Simulation summary

Within SCAN, rock-salt InP (Fm-3m) (+1% biaxial strain in the (110) plane, other dimensions held) is found to have a density of states within about 0.2 eV of the Fermi energy of 0.521 states/eV per atom and an average electron speed at the Fermi level of 7.137 10⁵ m/s.
Within rSCAN, ScPtCoIn (F-43m) is found to have a density of states within about 0.2 eV of the Fermi energy of 0.314 states/eV per atom, an average electron speed at the Fermi level of 6.075 10⁵ m/s, a spin polarisation near the Fermi level of 35.68 % and a highest spin magnetic moment among all atomic sites of 1.497 μB.
FeIrSi$_2$ (P4/mmm) was studied in mBEEF, where its density of states within about 0.2 eV of the Fermi energy equals 0.427 states/eV per atom and its average electron speed at the Fermi level equals 5.099 10⁵ m/s.
Within hybrid DFT (HSE06), Sc$_4$AlGa$_3$ (Cm) (at 10 GPa) is found to have a density of states within about 0.2 eV of the Fermi energy of 0.690 states/eV per atom.
Within DFT (r2SCAN), Hf$_2$C (P-31m) is found to have a density of states within about 0.2 eV of the Fermi energy of 0.806 states/eV per atom.
In2Sc2Zr (I4/mmm) was studied in TM, where its density of states within about 0.2 eV of the Fermi energy equals 1.057 states/eV per atom.
Within HISS, HgSn$_4$SeTe$_4$ (I4mm) (on the lattice of PbSn4SeTe4) (remark: doubtful) is found to have a density of states within about 0.2 eV of the Fermi energy of 0.196 states/eV per atom.
Within DFT-LDA, RuRhInSn (F-43m) is found to have a density of states within about 0.2 eV of the Fermi energy of 0.563 states/eV per atom and an average electron speed at the Fermi level of 3.512 10⁵ m/s.